Computed values

crystal & system & functional & remark & Fermi level above the conduction band edge (undoped host with as many electrons in rigid bands) [eV] & density of states at the Fermi level (undoped host with as many electrons in rigid bands) [per eV per cm³] \\
\hline
AlN (space group P63mc) doped with 3.0×10²¹ cm⁻³ O (6.25% of the N sublattice) & periodic neutral impurities, r2SCAN lattice of the undoped host, spin-orbit coupling neglected & LAK on r²SCAN geometries & not checked against measurements & 0.998 & 1.4e+22 \\